First-principles data

formula & symmetry & case & theory & result \\
\hline
TcSrO$_3$ & - & thin (110)-oriented layer, thickness t ≈ 10 Å (ordered-cell indices), Se substitution at the outermost O sites & DFT-PBEsol & electron affinity 4.27 eV \\
ZrPtZn2 & F-43m & (110) surface, 6.7 Å film & DFT-PBEsol & work function 4.12 eV \\
D019 Ir$_3$W & - & $\mathrm{Rh_{Ir}}$ center, substituted fraction x = 1/18 & HSEsol & density of states within about 0.4 eV of the Fermi level 0.428 states/eV per atom \\
rhombohedral Zn$_3$HgSe$_2$Te$_2$ & R3m & - & MACE-MPA-0 (machine-learned potential) & bulk modulus 44 GPa \\